First-principles data

Q: What does PBEsol give for CdZnO2 [R3m]?
A: The energy difference ΔE with respect to the Cm arrangement having 61% dissimilar-atom pairs is 28.20 meV per atom.